GeN8Si2SnZr2 (Pm, No. 6) was studied in GGA-PBE (remark: doubtful: the cell and its end members may not have kept one structure), where its Sn3GeSi2N8–Zr3GeSi2N8 mixing energy (Pm endmembers as reference) equals -7.603 meV per atom.
Within MS2, GeN8Si2Sn2Zr (Pm, No. 6) (remark: doubtful: it includes the strain energy of another functional's geometry) is found to have a Sn3GeSi2N8–Zr3GeSi2N8 mixing energy (Pm endmembers as reference) of 12.53 meV per atom.